Simulation summary

Within optB88-vdW//rev-vdW-DF2, CHCHCCO adsorbed on the Ru (10-15) facet (remark: the same calculation in rev-vdW-DF2 missed its lab check) is found to have an energy of formation from CH4(g), H2O(g) and H2(g) of 3.82 eV.